Simulation summary

crystal  space group  functional  remark  result
ZrCaSiGeO7  P1, No. 1  r²SCAN+D3(BJ)-ATM  doubtful: it includes the strain energy of another functional's geometry  enthalpy of formation -3.0 eV/atom
K2NaIrF6  Fm-3m  SCAN  -  theoretical band gap 3.0 eV